Simulation summary

Crystal & Symmetry & Method & Result \\
\hline
CsSbO$_2$ & Pbcm & the Bethe-Salpeter equation (on r²SCAN's bands) & S$_1$ exciton binding energy (BSE) 1.115 eV; splitting between the lowest singlet and the lowest bright exciton 0.000 meV; energy spacing from the lowest singlet exciton (S$_1$) to the first nondark one 0.000 meV; total oscillator strength of the lowest bright exciton 1.46 per nm³; oscillator strength of the first bright exciton along its strongest polarization direction 4.4 per nm³; energy of the lowest singlet exciton relative to the lowest triplet 420.1 meV \\
Rb$_2$BaS$_2$ & P$\bar{3}$m1 & the Bethe-Salpeter equation (on r²SCAN's bands) & S$_1$ exciton binding energy (BSE) 0.484 eV; splitting between the lowest singlet and the lowest bright exciton 0.000 meV; total oscillator strength of the lowest bright exciton 3.02 per nm³; oscillator strength of the first bright exciton along its strongest polarization direction 4.5 per nm³ \\
chromium trioxide (CrO$_3$) & Cmcm & the Bethe-Salpeter equation (on r²SCAN's bands) & S$_1$ exciton binding energy (BSE) 1.279 eV; splitting between the lowest singlet and the lowest bright exciton 531 meV; total oscillator strength of the lowest bright exciton 2.56 per nm³; energy of the lowest singlet exciton relative to the lowest triplet 457.0 meV \\
SbNF$_8$ & P1 & the Bethe-Salpeter equation (on r²SCAN's bands) & S$_1$ exciton binding energy (BSE) 1.582 eV \\